Calculated properties

r2SCAN+rVV10 run on gamma-PdCl2 (P21/c), 300 K finished: a-axis lattice thermal conductivity = 2.1 W/m-K, κ_ph ∥ b = 3.9 W/m-K, lattice thermal conductivity κ_l in the c direction = 9.6 W/m-K
HSE06 with spin–orbit coupling run on SrGa2SiO6 (C2/c), holes finished: thermoelectric power (TEP) at 600 K with doping of 1e+18 per cubic centimetre = 709 μV/K, thermoelectric power (TEP) at 600 K with doping of 1e+19 per cubic centimetre = 511 μV/K, thermoelectric power (TEP) at 600 K with doping of 1e+20 per cubic centimetre = 315 μV/K, thermoelectric power (TEP) at 600 K with doping of 1e+21 per cubic centimetre = 136 μV/K
r2SCAN with spin–orbit coupling run on paracostibite (CoSbS) (remark: The undoped crystal's own electrons and holes change the coefficient by 10 μV/K or more up to 10¹⁹ per cm³ at 600 K and up to 10²⁰ at 900 K, and the second set's often at heavier doping and lower temperature too. Those values, of which some even have their sign reversed, hang on the gap, and on giving electrons and holes the same relaxation time. r2SCAN usually makes a gap too narrow. HSE06 gives these bands a gap of 1.32 eV) finished: intrinsic Seebeck coefficient along the a axis at room temperature = -89 μV/K, intrinsic Seebeck coefficient along the a axis at 600 K = -158 μV/K, intrinsic Seebeck coefficient along the a axis at 900 K = -145 μV/K, intrinsic b-axis thermopower at room temperature = -385 μV/K, intrinsic b-axis thermopower at 600 K = -85 μV/K, intrinsic b-axis thermopower at 900 K = -41 μV/K
HSE06 with spin–orbit coupling run on Rb2S2 (P-62m), electrons finished: thermoelectric power (TEP) at room temperature with doping of 1e+18 per cubic centimetre = -451 μV/K, thermoelectric power (TEP) at room temperature with doping of 1e+19 per cubic centimetre = -258 μV/K, thermoelectric power (TEP) at room temperature with doping of 1e+20 per cubic centimetre = -98 μV/K, thermoelectric power (TEP) at room temperature with doping of 1e+21 per cubic centimetre = -41 μV/K
HSE06 with spin–orbit coupling run on pyrite-type PdN2 (Pa-3), electrons finished: thermoelectric power (TEP) at 600 K with doping of 1e+18 per cubic centimetre = 3 μV/K, thermoelectric power (TEP) at 600 K with doping of 1e+19 per cubic centimetre = -22 μV/K, thermoelectric power (TEP) at 600 K with doping of 1e+20 per cubic centimetre = -152 μV/K, thermoelectric power (TEP) at 600 K with doping of 1e+21 per cubic centimetre = -80 μV/K
r2SCAN run on LaCuGe2 (Cmcm) finished: temperature coefficient of resistivity at room temperature = 0.35 % per K, ρ(77 K) = 6.9 uOhm cm, resistivity of a 8 nm nanowire along the most favorable of the three axes at room temperature = 56 uOhm cm, electronic mean free path λ at room temperature weighted by contribution to the current = 7.5 nm, Drude momentum relaxation time at room temperature = 10 fs, Wiedemann–Franz electronic thermal conductivity at room temperature = 20 W/m-K
r2SCAN with spin–orbit coupling run on BiInO2 (P63/mmc) (remark: The undoped crystal's own electrons and holes change the coefficient by 10 μV/K or more up to 10²¹ per cm³ at 300 K, up to 10²¹ at 600 K and up to 10²¹ at 900 K, and the second set's often at heavier doping and lower temperature too. Those values, of which some even have their sign reversed, hang on the overlap, and on giving electrons and holes the same relaxation time. r2SCAN can close a real gap) finished: number density of carriers of each sign without doping at room temperature = 5e+21 per cm³, number density of carriers of each sign without doping at 600 K = 5e+21 per cm³, number density of carriers of each sign without doping at 900 K = 5e+21 per cm³
r2SCAN and r2SCAN+rVV10 run on C12H6N4O2Zn (Pc) finished: highest longitudinal-optic (LO) polar mode frequency = 3192 cm⁻¹
r2SCAN+rVV10 run on Al2Si4O10(O2) (P-1) finished: u_rms(Al) along a at 298 K = 0.071 Å, root-mean-square displacement of aluminum atoms along b at 298 K = 0.067 Å, root mean square atomic displacement (Al, ∥ c, 298 K) = 0.073 Å, u_rms(Si) along a at 298 K = 0.070 Å, root-mean-square displacement of silicon atoms along b at 298 K = 0.065 Å, root mean square atomic displacement (Si, ∥ c, 298 K) = 0.071 Å
r2SCAN+rVV10 run on rhombohedral YOCl finished: vibrational contribution to the free energy at 50 K = 49 meV/atom, vibrational contribution to the free energy at 100 K = 48 meV/atom, vibrational contribution to the free energy at 200 K = 36 meV/atom, vibrational contribution to the free energy at 298 K = 15 meV/atom, vibrational contribution to the free energy at 600 K = -88 meV/atom, vibrational contribution to the free energy at 1000 K = -282 meV/atom
r2SCAN run on chalcopyrite AgGaSe2 (I-42d) finished: highest longitudinal piezoelectric constant e = 0.21 C/m², maximum longitudinal piezoelectric strain coefficient = 5.1 pC/N, largest piezoelectric shear constant d = 13.1 pC/N, magnitude of the hydrostatic piezoelectric strain constant = 0.0 pC/N, maximum longitudinal piezoelectric voltage coefficient = 52.5 mV m/N, largest squared electromechanical coupling coefficient for thickness vibration = 0.5 %
r2SCAN+U run on Rb2Ni2TeO6 (C2/m), at 300 K finished: 3rd-order/2nd-order force ratio in percent for thermal displacements with classical statistics = 15, Γ_4ph as a percentage of Γ_total for heat-carrying phonons = 8, coherences' conductivity κ_C as a percentage of total lattice thermal conductivity = 6
r2SCAN with spin–orbit coupling run on TiPtSi (F-43m) (remark: The undoped crystal's own electrons and holes change the coefficient by 10 μV/K or more up to 10¹⁹ per cm³ at 900 K, and the second set's often at heavier doping and lower temperature too. Those values hang on the gap, and on giving electrons and holes the same relaxation time. HSE06 gives these bands a gap of 1.55 eV) finished: intrinsic σ/τ at 600 K = 0.0012 ×10¹⁸ per Ω m s, intrinsic σ/τ at 900 K = 0.046 ×10¹⁸ per Ω m s
r2SCAN+U run on SrV2F6 (P-31m) finished: root mean square atomic displacement (Sr, ∥ c, 298 K) = 0.085 Å, rms vibrational amplitude of strontium in a direction perpendicular to c at 298 K = 0.103 Å, root mean square atomic displacement (V, ∥ c, 298 K) = 0.103 Å, rms vibrational amplitude of vanadium in a direction perpendicular to c at 298 K = 0.093 Å, root mean square atomic displacement (F, ∥ c, 298 K) = 0.139 Å, rms vibrational amplitude of fluorine in a direction perpendicular to c at 298 K = 0.127 Å
r2SCAN run on Ba2LaZn2TaO8 (P4/mmm) finished: static relative permittivity = 97.3
r2SCAN with spin–orbit coupling run on B2 CdO, holes (remark: The undoped crystal's own electrons and holes change the coefficient by 10 μV/K or more up to 10²¹ per cm³ at 300 K, up to 10²¹ at 600 K and up to 10²¹ at 900 K, and the second set's often at heavier doping and lower temperature too. Those values hang on the overlap, and on giving electrons and holes the same relaxation time. r2SCAN can close a real gap. HSE06 gives these bands no gap) finished: thermoelectric power (TEP) at 600 K with doping of 1e+18 per cubic centimetre = 11 μV/K, thermoelectric power (TEP) at 600 K with doping of 1e+19 per cubic centimetre = 12 μV/K, thermoelectric power (TEP) at 600 K with doping of 1e+20 per cubic centimetre = 23 μV/K, thermoelectric power (TEP) at 600 K with doping of 1e+21 per cubic centimetre = 81 μV/K